Calculated properties

## monoclinic HfO2, C(O)-H(i) complex, O site, CN = 3 (Hf), d_avg = 2.08 Å, M = 0 μB (q = +3), 1 μB (q = +2), metastable at q = +2
r²SCAN + one-dimensional multiphonon theory with HSE06 coupling results
remark: it has rearranged away from the named sites; one charge is never the lowest (negative U); from an extrapolated curve; near or past the s-wave limit, so it only shows fast capture; such values missed their lab check badly, and real capture can be far faster
electron trapping cross-section at 300 K, direct multiphonon mechanism, trap charge +3 before capture: 3.6e-13 cm²

## diamond cubic Si (Fd-3m), interstitial Cd, net spin 1 μB at charge +1 and 0 μB at charge 0, in a metastable form at charge +1
HSE06 + one-dimensional multiphonon theory results
remark: one charge is never the lowest (negative U); one vibration describes it poorly; such values missed their lab check badly, and real capture can be far faster
direct multiphonon hole capture cross-section at 300 K, charge state 0: 1.7e-17 cm²
direct multiphonon hole capture cross-section at 150 K, charge state 0: 5e-20 cm²
direct multiphonon hole capture cross-section at 450 K, charge state 0: 9.9e-17 cm²
hole trapping coefficient at 300 K via direct multiphonon emission, trap charge state 0 prior to capture: 2.6e-10 cm³/s
local Arrhenius activation energy of the cross-section for capturing a hole at charge 0, near 300 K: 0.14 eV

## α-quartz SiO2 (P3221), H(i)-O(i) complex, net magnetization 1 μB (q = 0), 0 μB (q = -1), metastable geometry for q = -1
HSE06 + one-dimensional multiphonon theory results
remark: depends on where the coupling is taken; such values missed their lab check badly, and real capture can be far faster
electron trapping cross-section at 300 K, direct multiphonon mechanism, trap charge 0 before capture: 4.3e-23 cm²
electron trapping cross-section at 150 K, direct multiphonon mechanism, trap charge 0 before capture: 3.6e-24 cm²
electron trapping cross-section at 450 K, direct multiphonon mechanism, trap charge 0 before capture: 5.1e-22 cm²
C_n (300 K, direct multiphonon capture, defect charge q = 0 before capture): 7.2e-16 cm³/s
E_a of the electron capture cross section around 300 K, defect initially in charge state 0: 0.14 eV

## 4H-SiC (P63mc), Tc on Si's site, on the hexagonal site of Si, net spin 1 μB at charge 0 and 0 μB at charge -1
DD-r²SCAN + one-dimensional multiphonon theory with HSE06 coupling results
remark: other routes probably dominate; such values missed their lab check badly, and real capture can be far faster
electron trapping cross-section at 300 K, direct multiphonon mechanism, trap charge 0 before capture: 3.5e-19 cm²

## β-Si3N4, Hg(Si) defect, total spin moment of 2 μB in the 0 charge state and 1 μB in the -1 charge state
r²SCAN + one-dimensional multiphonon theory with HSE06 coupling results
remark: the carrier changes its orbital on the way; a real capture probably passes through an excited state; from an extrapolated curve; near or past the s-wave limit, so it only shows fast capture; depends on where the coupling is taken; such values missed their lab check badly, and real capture can be far faster
direct multiphonon hole capture cross-section at 300 K, charge state -1: 2.6e-13 cm²

## monoclinic ZrO2 (P21/c), Al on Zr's site, net spin 1 μB at charge 0 and 0 μB at charge -1
r²SCAN + one-dimensional multiphonon theory with HSE06 coupling results
remark: the same atoms are lower as another defect; the host also self-traps holes; from an extrapolated curve; near or past the s-wave limit, so it only shows fast capture; such values missed their lab check badly, and real capture can be far faster
direct multiphonon hole capture cross-section at 300 K, charge state -1: 7.2e-14 cm²

## cubic BAs, Co(B) defect, total spin moment of 2 μB in the 0 charge state and 3 μB in the -1 charge state
DD-r²SCAN + one-dimensional multiphonon theory with HSE06 coupling results
remark: from an extrapolated curve; other routes probably dominate; such values missed their lab check badly, and real capture can be far faster
direct multiphonon hole capture cross-section at 300 K, charge state -1: 1.5e-17 cm²

## InGaZnO4 (P2/m), Ir(Ga) defect, ordered cations, spin moment of 0 μB in the +2 charge state and 1 μB in the +1 charge state
HSE06 + one-dimensional multiphonon theory results
remark: from an extrapolated curve; other routes probably dominate; depends on where the coupling is taken; such values missed their lab check badly, and real capture can be far faster
electron trapping cross-section at 300 K, direct multiphonon mechanism, trap charge +2 before capture: 1.6e-16 cm²
electron trapping cross-section at 150 K, direct multiphonon mechanism, trap charge +2 before capture: 2.4e-16 cm²
electron trapping cross-section at 450 K, direct multiphonon mechanism, trap charge +2 before capture: 1.2e-16 cm²
C_n (300 K, direct multiphonon capture, defect charge q = +2 before capture): 3.7e-09 cm³/s
E_a of the electron capture cross section around 300 K, defect initially in charge state +2: -0.02 eV

## wurtzite AlN (P63mc), Y(Al)-v(Al) complex, net magnetization 1 μB (q = -2), 0 μB (q = -3), metastable geometry for q = -3
DD-r²SCAN + one-dimensional multiphonon theory with HSE06 coupling results
remark: from an extrapolated curve; other routes probably dominate; depends on where the coupling is taken; such values missed their lab check badly, and real capture can be far faster
direct multiphonon hole capture cross-section at 300 K, charge state -3: 1.7e-22 cm²

## alpha-Al2O3 (R-3c), interstitial Au, net spin 1 μB at charge 0 and 0 μB at charge -1
HISS + one-dimensional multiphonon theory with HSE06 coupling results
remark: one charge is never the lowest (negative U); one vibration describes it poorly; depends on where the coupling is taken; such values missed their lab check badly, and real capture can be far faster
electron trapping cross-section at 300 K, direct multiphonon mechanism, trap charge 0 before capture: 1.9e-19 cm²

## wurtzite GaN, N(i) defect, total spin moment of 2 μB in the +1 charge state and 1 μB in the 0 charge state
DD-r²SCAN + one-dimensional multiphonon theory with HSE06 coupling results
remark: other routes probably dominate; such values missed their lab check badly, and real capture can be far faster
electron trapping cross-section at 300 K, direct multiphonon mechanism, trap charge +1 before capture: 1.5e-16 cm²

## bixbyite In2O3 (Ia-3), Sc on In's site, on the In site with 6 O neighbours at a mean 2.19 Å, net spin 1 μB at charge +1 and 0 μB at charge 0
DD-r²SCAN + one-dimensional multiphonon theory with HSE06 coupling results
remark: the host also self-traps holes; from an extrapolated curve; such values missed their lab check badly, and real capture can be far faster
direct multiphonon hole capture cross-section at 300 K, charge state 0: 8.3e-15 cm²

## α-Ge, Mn(Ge) defect, total spin moment of 4 μB in the -1 charge state and 5 μB in the -2 charge state
DD-r²SCAN + one-dimensional multiphonon theory with HSE06 coupling results
remark: other routes probably dominate; such values missed their lab check badly, and real capture can be far faster
electron trapping cross-section at 300 K, direct multiphonon mechanism, trap charge -1 before capture: 6.8e-21 cm²